## Au2HPSe4 (P1)
LC-ωPBE results
calculated lowest direct band-gap energy E_dir: 7.197 eV

## TiErSi (P4/nmm), (110) in-plane biaxial strain of +2.4%
WC results
remark: doubtful
DOS near EF (about ±0.2 eV): 6.208 states/eV per atom